DFT results

ceria (CeO2); RPA on RPBE's orbitals, for r²SCAN's lowest face; surface energy in the random phase approximation 0.94 J/m^2
ZrVFe (Amm2); r²SCAN; bulk modulus 125 GPa
Ca4Ta6O19 (I23), N_i; the study of a defect (r²SCAN, against HSE06's band edges); defect formation energy (DFE) with E_F at the center of the band gap, under defect-favoring growth conditions 2.80 eV; interstitial E_f at E_F = E_g/2 (elemental chemical potential) 1.77 eV
ZrMoN2 (Pnma), (112) surface; r²SCAN; work function φ 4.1 eV